First-principles data

When the gas-phase reaction TeH(SMe) → TeH + SMe is calculated with CCSD(T)//PBE0-D3(BJ) (remark: not checked against measurements; spin-orbit coupling is treated only roughly), the bond dissociation energy at 298 K (as an enthalpy) is 199.8 kJ mol⁻¹. When GaPtLa in Pnma, orthorhombic (axes b < a < c) is calculated with r2SCAN, the unit-cell parameter a is 7.286 Å, the lattice parameter b is 4.552 Å and the c lattice constant is 7.813 Å. When the etch reaction BaF2(s) + CH4(g) → BaF(CH3)(g) + HF(g) of crystalline BaF2 in Fm-3m is calculated with RPBE//r2SCAN+rVV10 (remark: only r2SCAN+rVV10 has a lab check's verdict), the overall ΔE per removed atom is 5.58 eV. When the +2 charge state of the peroxide created when holes self-trap in amorphous 2:1:3 In-Ga-Zn oxide (on atoms within a few Å of an O site at the top of the valence band, originally bonded to Zn at 1.89 Å, Zn at 1.92 Å, Zn at 1.96 Å, In at 2.11 Å, Fermi level at the conduction band minimum, against the perfect film) is calculated with HSE06 (remark: a learned potential made the glass; not checked against measurements, and a related check on crystals missed; one site in one model), the formation energy of the defect in the +2 charge state is 2.44 eV. We ran a collision-limit estimate on CCSD(T)//PBE0-D3(BJ) on the gas-phase reaction Ti(MeCp)Me3 → Ti(MeCp)Me2 + Me (remark: not checked against measurements) and found that its upper bound on log10(k∞/s⁻¹) at 200 °C is -7.8, its upper bound on log10(k∞/s⁻¹) at 300 °C is -3.3 and its upper bound on log10(k∞/s⁻¹) at 400 °C is 0.0. When the reaction ScBr3* → ScBr2* + Br* on Al/Sc-terminated Al3Sc(111) is calculated with RPBE//rev-vdW-DF2, the barrier height from the adsorbed reactant to the transition state is 0.76 eV and the transition-state energy relative to the gas-phase reactant is -1.22 eV. When SiH2Cl2 on the bare (101) surface of anatase TiO2 (coverage 0.86 per nm², intact) is calculated with rev-vdW-DF2//r2SCAN+rVV10 (remark: not checked against measurements; at best metastable, as a reacted form is lower in r2SCAN+rVV10), the binding energy to the surface (negative if bound) is -0.59 eV. We ran ωB97X-D3(BJ) on gaseous YMeCl2⁻ (doublet, anion of: dichloro(methyl)yttrium) and found that its Y-C internuclear distance is 2.363 Å, its central atom–ligand distance d(Y–Cl) is 2.519 Å, its smallest angle subtended at yttrium by its carbon and chlorine neighbours is 108 °, its maximum bond angle θ(C-Y-Cl) is 109 ° and its angle Cl-Y-Cl is 115 °.